Computed values

crystal & case & theory & remark & isotropic part of the zinc-67 hyperfine coupling [MHz] & ⁶⁷Zn anisotropic hyperfine constant b (A∥ = a + 2b) [MHz] \\
\hline
B4 ZnO & copper-lithium pair (Cu_Zn–Li_Zn), charge -1, spin 1/2, about Cs symmetry, nucleus: Zn with 4 O at 1.94 to 1.99 Å, 3.13 Å from the atom with the most spin, mean of 2 alike & DFT-HSE06 & the isotropic part lacks core polarization & -2.85 & -0.32 \\
wurtzite AlN & magnesium-zinc pair (Mg_Al–Zn_Al), charge +1, spin 3/2, about C1 symmetry, nucleus: Zn with 4 N at 1.92 to 2.07 Å, part of the defect, 4.92 Å from the atom with the most spin & DFT-HSE06 & the ground state is unsure; the isotropic part lacks core polarization & -44.8 & -2.19 \\